Simulation summary

Task: estimate the HSE06 on r2SCAN geometries result for an In atom (bonded to 6 O at 2.11 to 2.57 Å) in amorphous InGaZnO4 quenched at 3 K/ps (defect-free, melt-quenched sample 8) (remark: such values missed their lab check, which had only other elements; a learned potential made the glass).
Answer: C_Q(¹¹⁵In) 213 MHz